the conversion of adsorbed CH$_2$CHCHCH$_2$ and adsorbed oxygen into adsorbed CH$_2$CHCHCH and adsorbed OH on Ru(10-15) was studied in r²SCAN+rVV10//rev-vdW-DF2 (remark: the same calculation in rev-vdW-DF2 missed its lab check), where its ΔE‡ from the separately adsorbed reactants equals 1.96 eV.
the reaction CHCHCHCHCHCC* + O* → CCHCHCHCHCC* + OH* on Mo(110) was studied in rev-vdW-DF2 (remark: this method missed its lab check), where its ΔE‡ from the separately adsorbed reactants equals 1.52 eV.